First-principles data

DFT-PBEsol predicts that 4H hexagonal perovskite barium rhodate (remark: the magnetic order is undecided) has a maximum magnetic moment on an individual atom of 0.29 μB, a magnetization of 0.10 T, an abs((N_↑ − N_↓)/(N_↑ + N_↓)) at E_F of 22 % and an energy of the lowest non-ferromagnetic order relative to the ferromagnetic state of 2 meV per magnetic atom.
DFT-r2SCAN predicts that hexagonal HfCu2 in P6_3/mmc, #194 (NM calculation) has a ΔH_f of -0.10 eV atom⁻¹.